Calculated properties

r2SCAN meta-GGA predicts that BaCa3S4 [Cmmm, orthorhombic] (+3% shear strain between [001] and [100]) has a low-frequency dielectric constant of 13.
r2SCAN50 predicts that Ba3In2O6 [I4/mmm, tetragonal] (+2% uniaxial strain along [110], other dimensions held) has a calculated min. direct gap of 5.637 eV.
rMGGAC predicts that cadmium tin diphosphide chalcopyrite (+4.5% shear strain between [001] and [100]) has a calculated electronic band gap of 1.4 eV. Experimentally, unstrained CdSnP2 (I-42d) has a band gap of 1.16 eV (300 K, reflectance spectra).
DFT (PBEsol) gives B3N2Sb [P3m1, trigonal] an average DOS within approximately ±0.2 eV of the Fermi level of 0.166 states/eV per atom.
DFT (PBEsol) gives chalcopyrite copper indium ditelluride (+1.8% shear strain between [110] and [001]) an elastic strain energy of 0.823 meV per atom and a shear stress τ of 0.496 GPa.
PET-OMAD-S (machine-learned potential) predicts that Pb3Zn2Te5 [C2/m, monoclinic] has a V/N of 29 Å³ per atom.
HSE06 hybrid DFT gives sulfur(IV) oxide (SO2) [Fdd2, orthorhombic] a calculated min. direct gap of 5.041 eV.
MACE-MPA-0+D3(BJ) (machine-learned potential) gives chalcopyrite cadmium germanium diarsenide (+3% uniaxial strain along [110]) a V/N of 25 Å³ per atom.
HSE06 hybrid DFT gives kappa-Co3AlC (remark: doubtful: the cells may be in different spin or electronic states, so their differences needn't come from the stated change) a lowest q = 0 optical phonon frequency ν_opt (minus sign if imaginary) of 204.0 cm⁻¹.
PET-OMat-S (machine-learned potential) predicts that LiCaAs [P63/mmc] has a bulk modulus B_0 of 45 GPa.
HSE12s+SOC gives MgHg3ZnS5 [R3m] a calculated min. direct gap of 1.157 eV and an orientationally averaged effective hole mass (harmonic average) of 0.338 m_e.
PET-OMat-S (machine-learned potential) predicts that ZrTa2C [Cmmm] has a heat of formation of -0.5 eV atom⁻¹.
BLYP predicts that NiCu3In2 [P-3m1, trigonal] has a calculated electronic band gap of 0.0 eV.
DFT (PBEsol) predicts that Mn4Fe [I4/m, tetragonal] (at 6 GPa) has a V/N of 10 Å³ per atom.
HSE06 hybrid DFT predicts that Zr3TiSi4 [Pm, monoclinic] has a heat of formation of -1.0 eV atom⁻¹.
DFT (PBEsol) predicts that NiCu2Al [F-43m, cubic] (on the lattice of PtCu2Al) has an average DOS within approximately ±0.2 eV of the Fermi level of 0.437 states/eV per atom, a Fermi-surface average of v_F of 7.677 10⁵ m/s and a max. atomic spin moment m_s of 0.000 μ_B.
N12 predicts that SrCr2C2 [I4/mmm, tetragonal] (+1% biaxial strain in the (001) plane) has a V/N of 14 Å³ per atom.
MACE-MPA-0 (machine-learned potential) gives Ta2SiGe3 [C2, monoclinic] a heat of formation of -0.3 eV atom⁻¹.
HSE06 hybrid DFT gives Ta3Mo2Co [P4/mmm, tetragonal] an average DOS within approximately ±0.2 eV of the Fermi level of 0.556 states/eV per atom, a Hill-averaged shear modulus G_H of 63.34 GPa, an isotropic Young's modulus in the Voigt–Reuss–Hill (VRH) scheme of 174.6 GPa, a C11 of 398.2 GPa, a C12 of 190.2 GPa and a C13 of 138.2 GPa.
WC predicts that CsRbAu2Br2F4 [Cm, monoclinic] (remark: doubtful: it relaxed to a cell whose proportions differ from the given one's by over 8%) has an orientationally averaged effective hole mass (harmonic average) of 3.062 m_e.
DFT (PBEsol) gives CsNaOsO4 [I-4, tetragonal] (on the lattice of RbNaOsO4) (remark: without LO-TO splitting) a top zone-centre optical mode of 893 cm⁻¹.
DFT (PBEsol) predicts that orthorhombic zinc silicon nitride (+0.5% biaxial strain in the (001) plane) has a lowest q = 0 optical phonon frequency ν_opt (minus sign if imaginary) of 140.3 cm⁻¹, an average high-frequency dielectric constant of 5.211 and a long-wavelength index of refraction (isotropic average) of 2.283. Experiment gives ZnSiN2 (Pna21) a refractive index of 2.18 (film, at 676.4 nm, in the basal plane, TM guided mode, assumed to be n_y).
r2SCAN+D3(BJ) predicts that 1T-titanium(IV) selenide (+3.6% uniaxial strain along [11-20], other dimensions held) has an average DOS within approximately ±0.2 eV of the Fermi level of 0.210 states/eV per atom, a Fermi-surface average of v_F of 2.776 10⁵ m/s, an elastic strain energy of 10.10 meV per atom and an applied uniaxial stress (σ > 0 for tension) of 3.952 GPa.
DFT (PBEsol) gives MoWSi4 [Cmmm, orthorhombic] (on the lattice of MoWGe4) a calculated electronic band gap of 0.0 eV.
PBEsol+U gives CaY4Se7 [Cm, monoclinic] an orientationally averaged effective hole mass (harmonic average) of 0.517 m_e.
DFT (PBEsol) predicts that VNbMoP3 [R3, rhombohedral] (+1.6% biaxial strain in the (0001) plane) has a V/N of 15 Å³ per atom.
HSE06 hybrid DFT gives Ca3AlGaAs4 [C2, monoclinic] a calculated electronic band gap of 1.5 eV.
MACE-MPA-0 (machine-learned potential) gives Ca4TiSiO8 [Cmmm] (remark: doubtful: the cell and its end members may not have kept one structure) a mixing enthalpy with respect to I4/mmm Ca2SiO4 and I4/mmm Ca2TiO4 of -27.51 meV per atom.
HSE06 hybrid DFT gives Sr3SSe2 [P-3m1, trigonal] (+0.5% uniaxial strain along [1-100]) a calculated min. direct gap of 3.722 eV, an elastic strain energy of 0.157 meV per atom and an applied uniaxial stress (σ > 0 for tension) of 0.340 GPa.
DFT (PBEsol) predicts that Mg4ZnS3Se2 [R3m] (remark: without LO-TO splitting) has a top zone-centre optical mode of 393 cm⁻¹.
DFT-LDA predicts that SnWS4 [Cm, monoclinic] has a heat of formation of -0.5 eV atom⁻¹.
DFT (PBEsol) gives delafossite YCuO2 [R-3m, rhombohedral] a Hill-averaged shear modulus G_H of 35.09 GPa, an isotropic Young's modulus in the Voigt–Reuss–Hill (VRH) scheme of 96.42 GPa, a C11 of 189.2 GPa, a C12 of 68.43 GPa, a C13 of 94.68 GPa and a C33 of 288.4 GPa.